{"formula": "non-crystalline InGaZnO₄ formed by cooling at 3 kelvin per picosecond", "case": "Zn atom (bonded to 5 O; to 4 O without the defect; 2.77 Å from the defect) at interstitial H (charge -1; as a hydroxyl; nearest metals In at 2.5 Å, In at 2.5 Å, In at 2.7 Å, Zn at 2.8 Å and Zn at 2.8 Å)", "xc": "HSE06 on r2SCAN geometries", "remark": "such values missed their lab check; a learned potential made the glass; it may ionize in a larger cell; metals trap two of the electrons, and in HSE06 such forms are almost never as stable as charge +1; includes a lasting rearrangement of the glass", "⁶⁷Zn NMR quadrupolar coupling parameter C_Q [MHz]": -18.3}